Computed values

compound  space group  measured  theory  heat of formation [eV/atom]
Nb₂F₅  #229  -  r2SCAN+rVV10  -3.1
ZnBeGe2N4  Pc  -  r2SCAN+rVV10  -0.6
CaY₂O₄  #62  -  r2SCAN meta-GGA  -3.6
Fe₇Ni₃  #123  -  r2SCAN meta-GGA  0.0
CaNdTe₂  #129  -  r2SCAN meta-GGA  -1.8
TaVI₆  #162  -  r2SCAN meta-GGA  -0.7
NiGe (nickel germanide)  #129  -  GGA-PBEsol  -0.3
RbNa₅Bi₂  #156  -  r2SCAN+rVV10  -0.5
CaMgTi₂O₆  #26  -  r2SCAN meta-GGA  -3.3
TbTiO₃  #62  -  r2SCAN meta-GGA  -3.5
TiS₃ (titanium trisulfide)  #11  -  HSE06+D3  -1.2
Zr₆O  #162  -  r2SCAN meta-GGA  -0.9
Sr₇CrTi₆Ir₂O₂₄  #8  -  HSE06 hybrid DFT  -2.8
YCuAl₂  #166  -  r2SCAN meta-GGA  -0.5
tetragonal calcium titanium oxide  #140  CaTiO3 (perovskite, Pnma): formation enthalpy -397 kcal/mol (298 K)  r2SCAN meta-GGA  -3.4
ScGa₇N₈  #8  -  r2SCAN+rVV10  -0.8